First-principles data

ionizing electron–BH2(CF3) collision in the gas phase that yields the BH2 cation, a neutral CF3 fragment and 2 free electrons
functional: r2SCAN-D4//ωB97X-D3(BJ)
remark: not checked against measurements
thermochemical threshold at 0 K: 12.62 eV

gas-phase EI fragmentation pathway NiCl2(AsH3) + e⁻ → NiCl(AsH3) + Cl⁺ + 2e⁻
functional: r2SCAN-D4//ωB97X-D3(BJ)
remark: not checked against measurements; the double hybrid and the other functionals disagree
thermochemical threshold at 0 K: 16.34 eV

dipolar dissociation (DD) channel e⁻ + AlCl2(SH) → [SH]⁻ + [AlCl2]⁺ + e⁻ (gas phase)
functional: r2SCAN-D4//ωB97X-D3(BJ)
remark: not checked against measurements
thermochemical threshold at 0 K: 9.60 eV

gas-phase dissociative electron attachment e⁻ + AlMe2(OEt) → AlMe(OEt) + CH3⁻
functional: B2GP-PLYP-D3(BJ)//ωB97X-D3(BJ)
remark: not checked against measurements
thermochemical threshold at 0 K: 3.49 eV

fragmentation of an isolated LaCl2(SH) molecule into LaCl2⁻ and SH upon electron attachment
functional: B2GP-PLYP-D3(BJ)//ωB97X-D3(BJ)
remark: not checked against measurements
thermochemical threshold at 0 K: 2.67 eV

the gas-phase dissociative ionization e⁻ + BH3(NCMe) → BH3⁺ + MeCN + 2 e⁻, NCMe: acetonitrile
functional: B2GP-PLYP-D3(BJ)//ωB97X-D3(BJ)
remark: not checked against measurements
thermochemical threshold at 0 K: 12.66 eV

the gas-phase ion-pair formation e⁻ + GeCl3(OiPr) → GeCl2(OiPr)⁺ + Cl⁻ + e⁻
functional: ωB97M-V//ωB97X-D3(BJ)
remark: not checked against measurements
thermochemical threshold at 0 K: 8.12 eV

gas-phase dissociative ionization e⁻ + BMeCl2 → BCl2 + CH3⁺ + 2 e⁻
functional: B2GP-PLYP-D3(BJ)//ωB97X-D3(BJ)
remark: not checked against measurements
thermochemical threshold at 0 K: 14.21 eV

gas-phase dissociative electron attachment e⁻ + WO2(NMe2) → WO(NMe2)⁻ + O
functional: PBE0-D3(BJ)//ωB97X-D3(BJ)
remark: not checked against measurements; a ground state's spin is unsure
thermochemical threshold at 0 K: 6.37 eV

the gas-phase ion-pair formation e⁻ + IrMe3 → IrMe2⁺ + CH3⁻ + e⁻
functional: B2GP-PLYP-D3(BJ)//ωB97X-D3(BJ)
remark: not checked against measurements; includes a large, rough spin-orbit shift
thermochemical threshold at 0 K: 10.67 eV

gas-phase dissociative electron attachment e⁻ + AlMe2(O2CH) → AlMe2⁻ + O2CH
functional: CCSD(T)//ωB97X-D3(BJ)
remark: not checked against measurements
thermochemical threshold at 0 K: 5.20 eV

gas-phase electron–MoH2F3 collision process yielding the MoHF3⁺ fragment ion, a neutral H atom and 2 free electrons
functional: CCSD(T)//ωB97X-D3(BJ)
remark: not checked against measurements
thermochemical threshold at 0 K: 11.31 eV

gas-phase dissociative electron attachment e⁻ + Ga(CH2SiMe3)Cl2 → GaCl2⁻ + CH2SiMe3
functional: r2SCAN-D4//ωB97X-D3(BJ)
remark: not checked against measurements
thermochemical threshold at 0 K: 0.11 eV

gas-phase dissociative ionization e⁻ + TiCl3(OPh) → TiCl3⁺ + OPh + 2 e⁻
functional: B2GP-PLYP-D3(BJ)//ωB97X-D3(BJ)
remark: not checked against measurements; spin-contaminated
thermochemical threshold at 0 K: 12.46 eV

the gas-phase dissociative ionization e⁻ + SnMeF3 → SnMeF2⁺ + F + 2 e⁻
functional: CCSD(T)//ωB97X-D3(BJ)
remark: not checked against measurements
thermochemical threshold at 0 K: 13.32 eV

gas-phase electron-impact dissociative ionization Al(NH3) + e⁻ → NH3⁺ + Al + 2e⁻
functional: CCSD(T)//ωB97X-D3(BJ)
remark: not checked against measurements; a structure keeps a stray imaginary mode
thermochemical threshold at 0 K: 10.62 eV

SiH3⁻ + GeH fragmentation channel in DEA to gaseous GeH(SiH3)
functional: B2GP-PLYP-D3(BJ)//ωB97X-D3(BJ)
remark: not checked against measurements
thermochemical threshold at 0 K: 1.17 eV

the gas-phase dissociative electron attachment e⁻ + TiCl3(OtBu) → TiCl2(OtBu) + Cl⁻
functional: PBE0-D3(BJ)//ωB97X-D3(BJ)
remark: not checked against measurements
thermochemical threshold at 0 K: 0.47 eV

the gas-phase dissociative electron attachment e⁻ + IrHCl → IrCl + H⁻
functional: ωB97M-V//ωB97X-D3(BJ)
remark: not checked against measurements
thermochemical threshold at 0 K: 2.06 eV

dipolar dissociation (DD) channel e⁻ + Pt(CO)2(PF3) → [PF3]⁻ + [Pt(CO)2]⁺ + e⁻ (gas phase)
functional: B2GP-PLYP-D3(BJ)//ωB97X-D3(BJ)
remark: not checked against measurements
thermochemical threshold at 0 K: 10.60 eV

the gas-phase ion-pair formation e⁻ + SnF4(NHMe2) → SnF4⁻ + HNMe2⁺ + e⁻
functional: r2SCAN-D4//ωB97X-D3(BJ)
remark: not checked against measurements
thermochemical threshold at 0 K: 6.89 eV

gas-phase dissociative ionization e⁻ + Au(PMe3) → Au + PMe3⁺ + 2 e⁻
functional: CCSD(T)//ωB97X-D3(BJ)
remark: not checked against measurements
thermochemical threshold at 0 K: 9.24 eV

gas-phase dissociative ionization e⁻ + NHEt → C2H5 + NH⁺ + 2 e⁻, parent molecule: ethylaminyl radical
functional: PBE0-D3(BJ)//ωB97X-D3(BJ)
remark: not checked against measurements; a ground state's spin is unsure
thermochemical threshold at 0 K: 17.04 eV

the gas-phase dissociative ionization e⁻ + SnH2F2 → SnH2F⁺ + F + 2 e⁻
functional: CCSD(T)//ωB97X-D3(BJ)
remark: not checked against measurements
thermochemical threshold at 0 K: 13.17 eV